Formula & Space group & Case & observed & Functional & Remark & Result \\
\hline
LaCoGe2 & Cmcm & - & - & r2SCAN & - & min. mode Gruneisen parameter at Γ (wavenumbers over 50 cm⁻¹) 0.41; Grüneisen constant of the highest-wavenumber vibration at the Brillouin zone centre 1.69; pressure coefficient dν/dP of the highest optical mode at Γ 4.89 cm⁻¹ per GPa; maximum zone-center phonon frequency without the nonanalytic correction 269 cm-1; Raman pressure coefficient ∂ω/∂p (highest-frequency Raman line) 4.89 cm⁻¹ per GPa; bulk modulus under hydrostatic pressure 93 GPa \\
Mg2CdS3 & Cc & (101) surface & - & r²SCAN+rVV10 & - & surface formation energy 0.7 J/m² \\
tetragonal Bi₂OS₂ & P4/nmm & temperature: 300, carriers: holes, doping: 19 & - & r2SCAN & - & ratio of the maximum p-type power factor along the best axis to the worst-axis power factor at the same carrier concentration (AMSET, 300 K) 1000; maximum p-type thermoelectric figure of merit at 300 K (assumed κ_L) 0.35; deformation potential constant for holes 3.2 eV; ε_inf specified in the AMSET settings 13.5 \\
Heusler Co₂TiSn & Fm3̄m & - & saturation moment per atom 0.5 μB (L2_1 Heusler) & r²SCAN+rVV10 & - & net magnetic moment μ 0.5 Bohr magnetons per atom \\
rhombohedral Bi₂Sn₃Te₆ & R3̄m & - & - & HSEsol & - & formation energy -0.3 eV per atom \\
cubic BiPtSe & P2₁3 & (100) surface plane & - & r²SCAN+rVV10 & - & WF 4.5 eV \\
cubic ZrAs & Fm3̄m & - & - & r2SCAN & - & hyperbolic bandwidth 0.00 eV; chroma C* 4; L* colour parameter 68.3; a* (+ red, − green) -3; CIE 1976 colour parameter b* -3; minimum principal-axis plasma energy ħω_p,min 6.13 eV \\
HfZr2N4 & Pnma & - & - & r2SCAN & - & formation energy -1.8 eV per atom \\
Cd2SnGeP4 & I-4 & - & - & r²SCANh & without LO-TO splitting & highest-frequency Γ mode without LO–TO splitting 375 cm-1 \\
trigonal RbSc(SO₄)₂ & P3̄m1 & - & - & r²SCAN+rVV10 & - & net magnetic moment μ 0.0 Bohr magnetons per atom \\
tetragonal Cu₂InBSe₄ & I4̄ & - & - & DD-RSH-CAM with spin-orbit coupling & - & computed difference between the lowest direct and fundamental band gaps (E_dir − E_g) in DD-RSH-CAM 0.00 eV \\
Ni2FeTi3(PO4)6 & R3 & - & - & r²SCAN+U & - & crystal density 3.41 g cm⁻³; decomposition energy (negative if stable) 29 meV atom⁻¹ \\
hexagonal Li₂Ca₃N₆ & P6₃/mcm & - & - & G₀W₀@r²SCAN & - & G0W0/r2SCAN relative band narrowing at E_F 3 %; occupied band width W_occ (G0W0 starting from r²SCAN) 2.49 eV; G0W0 quasiparticle weight at the Fermi level (r2SCAN starting point) 0.569 \\
rhombohedral YBiSe₃ & R3m & - & - & r²SCAN's bands fitted to HSE06's (with spin-orbit coupling) & - & HSE06+SOC band gap of the bands used 0.71 eV \\
Sr2CuTeO6 & I4/m & - & - & r²SCAN+U with the gap of HSE06, with independent particles & - & extinction coefficient k of the film at 193 nm 0.48; n_film(193 nm) 2.05 \\
chalcopyrite LiInSe₂ & I4̄2d & - & - & r²SCAN with independent particles and HSE06's gap & - & variation of the optical absorption onset with polarisation 0.06 eV; ε_∞ (IPA) 5.47; photovoltaic efficiency limit for an absorber thickness of 500 nm 7.5 %; absorption coefficient at 589 nm 0.00 per μm \\
orthorhombic Th₂CoC & Cmcm & - & - & r2SCAN & - & Drude plasma frequency calculated with r2SCAN 3.75 eV; line resistivity at 8 nm linewidth and 300 K (square cross-section, r2SCAN) 41.1 uOhm cm; phonon-limited resistivity at 77 K from the Ziman formula (r2SCAN) 8.13 uOhm cm; Drude momentum relaxation time at T = 300 K calculated with r²SCAN 7.4 fs; temperature coefficient of the phonon-limited resistivity at 300 K 0.363 % per K; resistivity anisotropy ρ_max/ρ_min (r2SCAN) 11.75 \\
orthorhombic Sc₃Zn₂Al & Cmmm & - & - & r2SCAN & - & formation energy -0.4 eV per atom \\
cubic CaAg₂In & Fm3̄m & - & - & r2SCAN & - & formation energy -0.3 eV per atom \\
orthorhombic Ba₂Lu₂O₅ & Ima2 & - & - & DD-r²SCANH with spin-orbit coupling & - & computed E_gap 4.8 eV \\
orthorhombic Fe₂TiO₅ & Cmcm & (100) surface plane & - & r²SCAN+U & - & surface formation energy 1.0 J/m² \\
rhombohedral Mg₃MoO₆ & R3̄ & (213̄4) surface plane & - & r2SCAN & - & surface formation energy 1.2 J/m² \\
tetragonal ZrTaC₂ & P4/mmm & - & - & r2SCAN & - & bulk modulus K 283 GPa \\
FeVO₄-II & - & (010) surface plane & - & r2SCAN & - & surface formation energy 0.6 J/m² \\